Simulation summary

| Crystal | System | Method | Nearest-neighbour distance d_NN of Mn (neighbour: Ge), charge 0 [Å] | off-centre displacement of the Mn atom at charge 0 [Å] | Nearest-neighbour distance d_NN of Mn (neighbour: Ge), charge -1 [Å] | off-centre displacement of the Mn atom at charge -1 [Å] | Nearest-neighbour distance d_NN of Mn (neighbour: Ge), charge -2 [Å] | off-centre displacement of the Mn atom at charge -2 [Å] |
|---|---|---|---|---|---|---|---|---|
| Ge (germanium) | substitutional Mn (Mn_Ge) | DD-RSH-CAM | 2.51 | 0.09 | 2.48 | 0.10 | 2.45 | 0.14 |